Computed values

We ran r2SCAN on the 91 O atoms in a-In–Ga–Zn–O with cation ratio In:Ga:Zn = 2:1:2 (melt-quench model no. 6, without defects) (remark: such values missed their lab check; a learned potential made the glass) and found that its all-site mean magnitude of C_Q (e²qQ/h) for ¹⁷O is 3.36 MHz, its site-averaged magnitude of the ¹⁷O NMR quadrupolar coupling C_Q (39 sites with 3 metal atoms in the first coordination shell) is 4.50 MHz and its site-averaged magnitude of the ¹⁷O NMR quadrupolar coupling C_Q (52 sites with 4 metal atoms in the first coordination shell) is 2.50 MHz. We ran HSE06 on r²SCAN geometries on the 96 O atoms in amorphous GaZnO_x (Ga/Zn = 2/1) (melt-quench model no. 7, without defects) (remark: such values missed their lab check; a learned potential made the glass) and found that its all-site mean magnitude of C_Q (e²qQ/h) for ¹⁷O is 5.05 MHz, its site-averaged magnitude of the ¹⁷O NMR quadrupolar coupling C_Q (3 sites with 2 metal atoms in the first coordination shell) is 5.48 MHz, its site-averaged magnitude of the ¹⁷O NMR quadrupolar coupling C_Q (81 sites with 3 metal atoms in the first coordination shell) is 5.30 MHz and its site-averaged magnitude of the ¹⁷O NMR quadrupolar coupling C_Q (12 sites with 4 metal atoms in the first coordination shell) is 3.32 MHz. We ran HSE06 on r²SCAN geometries on the 96 O atoms in amorphous In-Zn oxide (In:Zn = 2:1) (defect-free, quenched sample 4) (remark: such values missed their lab check; a learned potential made the glass) and found that its all-site mean magnitude of C_Q (e²qQ/h) for ¹⁷O is 2.91 MHz, its site-averaged magnitude of the ¹⁷O NMR quadrupolar coupling C_Q (24 sites with 3 metal atoms in the first coordination shell) is 4.57 MHz, its site-averaged magnitude of the ¹⁷O NMR quadrupolar coupling C_Q (68 sites with 4 metal atoms in the first coordination shell) is 2.39 MHz and its site-averaged magnitude of the ¹⁷O NMR quadrupolar coupling C_Q (4 sites with 5 metal atoms in the first coordination shell) is 1.87 MHz.